Crystal	System	Theory	Remark	Result
surface-chlorinated ($\bar{1}$11)-oriented monoclinic HfO$_2$ carrying 2.3 terminally bound and 6.9 bridge-bonded Cl per nm²	reaction Cl* + RuO4 → RuO4Cl* (bound by one of its O in the place of that Cl), A = 1.31 nm², P = 10 Pa	transition-state theory on ωB97M-V//r2SCAN+rVV10	r2SCAN+rVV10 missed its lab check on sticking probabilities; includes the strain of a crowded layer; its electronic state is in doubt	log10 of the rate constant of the reverse reaction in s⁻¹ at 250 °C 10.1
clean (0001) surface of ruthenium	reaction Cu(hfac)2 → C10HCuF12O4* + H* (by C-H scission; Cu(hfac)2 = bis(hexafluoroacetylacetonato)copper), A = 1.57 nm², P = 10 Pa	transition-state theory on rev-vdW-DF2//r2SCAN+rVV10	this method missed its lab check on sticking probabilities	log10 of the rate constant of the reverse reaction in s⁻¹ at 250 °C 0.8; log10 of the reaction probability at 250 °C 0.0
methylated amorphous SiO2 (a model of SiOCH), with 2.8 Si-CH3 and 1.4 OH per nm²	reaction [C2H3O2]* + Ru(acac)2(CO)2 → [C2H3O2]Ru(acac)2(CO)* + CO (Ru(acac)2(CO)2 = bis(acetylacetonato)dicarbonylruthenium) at a full inhibitor layer of acetic acid (bound by AcOH + OH* → C2H3O2* + H2O; 0.7 per nm²), 1.45 nm² cell, gas at 10 Pa	transition-state theory on ωB97M-V//r2SCAN+rVV10	not checked against measurements; crowded by its periodic images; one patch of a glass that a learned potential made; the slab may have a lower form; with estimated vibrations	log₁₀ of the net reaction rate per surface site (s⁻¹) at 150 °C, side reactions ignored -21.0; log₁₀ of the net reaction rate per surface site (s⁻¹) at 250 °C, side reactions ignored -17.6; log₁₀ of the net reaction rate per surface site (s⁻¹) at 350 °C, side reactions ignored -15.3
W(110)-(2×1)-O (0.5 ML, threefold hollow sites)	reaction Hf(NMe2)4 → C8H23HfN4* + H* (by C-H scission, on the surface's metal atoms; Hf(NMe2)4 = tetrakis(dimethylamido)hafnium) at a full inhibitor layer of butanethiol (bound by BuSH → C4H9S* + ½ H2; 5.3 per nm²), less one molecule per cell,, lateral cell area: 1.70 nm²	r2SCAN+rVV10	not checked against measurements; the reference layer relaxed to a lower form	transition-state energy relative to the separated reactants 1.25 eV; energy barrier with respect to the adsorbed state 1.91 eV; transition-state energy difference between the inhibited and uninhibited surfaces (inhibited − uninhibited, each at its best site) 3.65 eV
bare TiN(100)	reaction [C4H9S]* + NiCp2 → C5H5* + [C4H9S]Ni(C5H5) (NiCp2 = bis(cyclopentadienyl)nickel) at a full inhibitor layer of butanethiol (bound by BuSH → C4H9S* + ½ H2; 5.6 per nm²), 1.78 nm² cell	optB88-vdW//r2SCAN+rVV10	not checked against measurements; from a constrained structure, not a true saddle; the reference layer relaxed to a lower form	transition-state energy relative to the separated reactants 4.84 eV; energy barrier with respect to the adsorbed state 5.38 eV